Simulation summary

compound & system & theory & remark & out-of-plane E-field in the film (negative if depolarizing) [MV/cm] \\
\hline
wurtzite ZnO(0001) capacitor with shorted WSi₂(110) electrodes & film of 8 cation planes, tetragonal WSi₂ strained to lattice-match the film, no interface intermixing, single ferroelectric domain & LDA on r2SCAN+rVV10 geometries & not checked against measurements; the electrode is strained by up to 5.8%; carriers spilled into the film in r2SCAN+rVV10, so barriers and fields reflect a pinned band edge, not the interface & 5.0 \\
short-circuited TiN(111)/Pca2_1-Hf₀.₅Zr₀.₅O₂(001)/TiN(111) heterostructure with each electrode terminated by its Ti plane & N = 8 cation planes, ordered alloy, strained rock-salt TiN fitted to the film, atomically sharp single-domain model, polarization referenced to cubic fluorite, Ru replacing the electrode metal in the plane touching the top interface, polarization directed toward the top interface & r2SCAN+rVV10 & not checked against measurements & 8.8 \\
(111)-oriented polar orthorhombic HfO₂ (space group Pca2_1) between short-circuited (0001)-oriented ruthenium electrodes & 6 cation planes thick, hcp Ru strained to fit the film, abrupt single-domain model, polarization counted from cubic fluorite, with 1 O removed for each outermost cation at its top interface, polarized toward the top interface & r2SCAN+rVV10 & not checked against measurements & -2.6 \\
short-circuited Hf/wz-Al₀.₇₅Y₀.₂₅N/Hf heterostructure with all layers (0001)-oriented & hcp hafnium contacts strained to fit a film 8 cation layers thick, ordered alloy with the less common cation in zigzag chains, single polarization domain & TASK on r2SCAN+rVV10 geometries & not checked against measurements; the electrode is strained by up to 5.0%; an interface reacted & 2.9 \\
(001)-oriented polar orthorhombic Hf₀.₅Zr₀.₅O₂ (space group Pca2_1) between short-circuited (110)-oriented tungsten electrodes & 8 cation planes thick, ordered alloy, bcc W strained to fit the film, abrupt single-domain model, polarization counted from cubic fluorite, with Sr in place of all the outermost cations and 1 O removed for each outermost cation at its top interface, polarized toward the top interface & RPBE on r2SCAN+rVV10 geometries & not checked against measurements; the film became distorted at an interface & 4.1 \\
short-circuited Ru/wz-AlN/Ru heterostructure with all layers (0001)-oriented & 8 cation planes thick, hcp Ru strained to fit the film, abrupt single-domain model, with 1/3 H added for each outermost cation at its top interface, polarized away from the top interface & TASK on r2SCAN+rVV10 geometries & not checked against measurements; sensitive to the k-mesh & 0.4 \\
wurtzite Zn₀.₆₇Mg₀.₃₃O(0001) film sandwiched between two Rh(111) electrodes under short-circuit boundary conditions & 8-cation-layer monodomain film, zigzag-chain ordering of the minority cation, abrupt interfaces, face-centered cubic rhodium strained to match & LDA on r2SCAN+rVV10 geometries & not checked against measurements; a band edge is near the Fermi level in r2SCAN+rVV10, so carriers may spill into the film & 3.1 \\
shorted Hf₀.₅Zr₀.₅O₂-based FeCAP (Pca21 phase, (001) orientation) with Mo(001) electrodes & sharp-interface monodomain model, 8 cation planes, ordered alloy supercell, Mo (bcc, Im-3m) strained to the film's in-plane cell, cubic fluorite reference for P & TASK on r2SCAN+rVV10 geometries & not checked against measurements; the electrode is strained by up to 5.6% & 2.7 \\
shorted Hf₀.₅Zr₀.₅O₂-based FeCAP (Pca21 phase, (111) orientation) with Pt(111) electrodes & 6 cation planes thick, ordered alloy, fcc Pt strained to fit the film, abrupt single-domain model, polarization counted from cubic fluorite, with Al in place of all the outermost cations and 1/2 O removed for each outermost cation at its top interface, polarized toward the top interface & LDA on r2SCAN+rVV10 geometries & not checked against measurements; an electrode reconstructed & 2.8 \\
a shorted capacitor of polar (Pca21) Hf0.5Zr0.5O2 (001) between RuAl(110) electrodes & 8 cation planes thick, ordered alloy, CsCl-type RuAl strained to fit the film, abrupt single-domain model, polarization counted from cubic fluorite, with 1/2 O removed and 1/2 N added for each outermost cation at its top interface, polarized away from the top interface & RPBE on r2SCAN+rVV10 geometries & not checked against measurements & 0.2 \\
wurtzite Zn₀.₆₇Mg₀.₃₃O(0001) film sandwiched between Al-terminated IrAl(001) electrodes under short-circuit conditions & 8 cation layers, ordered alloy with the minority cation in zigzag chains, CsCl-structure IrAl electrodes strained to the film's in-plane lattice, single domain & r2SCAN+rVV10 & not checked against measurements; the electrode is strained by up to 6.2%; an interface reacted; a band edge is near the Fermi level in r2SCAN+rVV10, so carriers may spill into the film & 3.7 \\
a shorted capacitor of tetragonal (P4mm) BaTiO3 (001) on SrO-ended SrRuO3(001) and under Ag(001) & 17 cation planes thick, ending in TiO2, cubic perovskite SrRuO3 and fcc Ag strained to fit the film, abrupt single-domain model, polarized away from the top interface, reached by spontaneous reversal from the opposite polarity & TASK on r2SCAN+rVV10 geometries & not checked against measurements; sensitive to spin; carriers spilled into the film in r2SCAN+rVV10, so barriers and fields reflect a pinned band edge, not the interface & 0.7 \\